Computed values

We ran r2SCAN+D3(BJ)-ATM on the (11-20) surface of HgAlSCl (space group P3m1) (3.6 Å film) and found that its ionisation energy is 5.25 eV. When a neutral Ti-on-Nb antisite defect in Nb₂Ru₆TaTi₃ (space group #164) (36-atom cell) is calculated with HSE12s, the density of electronic states g(E) within roughly 0.4 eV on either side of the Fermi level is 0.584 states/eV per atom. We ran r2SCAN on As₂Ga₃In₃N₃P (space group #1) and found that its density ρ is 5.770 g/cm³, its average nearest-neighbour interatomic distance is 2.170 angstrom, its lattice parameter along the a axis is 6.246 angstrom, its b-axis length is 6.426 angstrom, its unit-cell parameter c is 6.427 angstrom and its mean nearest-neighbor distance d_NN(In) is 2.243 angstrom. We ran HISS+SOC on a (110) film of ordered In₀.₅Ga₀.₅As (about 8 Å thick, with Sb for the outermost As) and found that its computed minimum vertical band gap is 1.589 eV. We ran r2SCAN on ordered TaTe₂.₅Se₁.₅ (space group #6) and found that its E_form is -0.38 eV/atom. When a neutral Te interstitial in CaMo6Te6 (space group P-6) (26-atom cell, from the pure elements) is calculated with AM05 (remark: doubtful: it includes the strain energy of another functional's geometry), the E_form is 1.71 eV. When neutral interstitial Ar in CrF₆Hg (space group #148) (32-atom cell) is calculated with GAM, the total spin moment m_s of the cell is 8 μB and the highest spin magnetic moment among all atomic sites is 2.129 μB. When the (010) surface of Al₂Ga₂NP₃ (space group #8) (7.3 Å film) is calculated with WC (remark: doubtful: it includes the strain energy of another functional's geometry), the γ_surf is 0.78 J m-2. When the (10-11) surface of Fe₇V₆ (space group #166) (3.9 Å film) is calculated with PBEsol (remark: doubtful), the E_vac − E_F is 4.27 eV. We ran r2SCAN on the (001) surface of Mg₃N₃W (space group #63) (11.1 Å film) and found that its density of electronic states g(E) within roughly 0.2 eV on either side of the Fermi level is 0.178 states/eV per atom. When the (10-10) surface of BiCY₃ (space group #194) (17.5 Å film) is calculated with r2SCAN+SOC, the E_vac − E_F is 3.45 eV. When CN₂VZr₂ (space group #156) is calculated with LDA, the density of electronic states g(E) within roughly 0.4 eV on either side of the Fermi level is 0.438 states/eV per atom.